Calculated properties

gas-phase fragmentation of the GeI⁻ anion to Ge⁻ and atomic I by ωB97M-V//ωB97X-D3(BJ) (remark: not checked against measurements) => dissociation energy at 0 K 3.08 eV